First-principles data

compound  symmetry  functional  relative energy ΔE of the rutile-type structure (RPA) [meV per atom]  absolute value of the energy difference ΔE with respect to the rutile-type polymorph in the random-phase approximation [meV per atom]
Rh2As  Fm-3m  the RPA on a second structure type (on r2SCAN's orbitals)  571  571
AuGa2  Fm-3m  the RPA on a second structure type (on r2SCAN's orbitals)  189  189